Computed values

At the r2SCAN + defect scattering theory level, La1 Si2 (I4_1/amd) (remark: not checked against measurements) shows a residual resistivity per at.% of excess La (dilute limit, with Si vacancy as the compensating defect) of 61.2 μΩ cm and a residual resistivity per at.% of excess Si (dilute limit, with La vacancy as the compensating defect) of 17.7 μΩ cm.
At the RPBE + defect scattering theory level, Al2 La1 (Fd-3m) (remark: not checked against measurements; this defect holds the excess only below a site fraction of about 3e-08 at 400 °C) shows a residual resistivity per at.% of excess La (dilute limit, with Al vacancy as the compensating defect) of 76.8 μΩ cm.